Calculated properties

compound  case  functional  remark  integrated s spin density within the atom's PAW sphere [electrons]  p-electron spin moment of the atom within its PAW sphere [electrons]
amorphous InGaZnO4  O atom (neighbours Ga at 1.78 Å (which has 3 O), Ga at 1.89 Å (6 O), Zn at 1.95 Å (4 O); 3.06 Å from the defect) at an O vacancy (charge +1; the missing O was bonded to 2 Ga and 1 Zn; nearest metals Ga at 1.7 Å, Ga at 1.8 Å, Zn at 2.0 Å, In at 3.7 Å and Zn at 3.8 Å)  LAK on r2SCAN geometries  a learned potential made the glass; this form is never the stable one in HSE06  0.004  0.050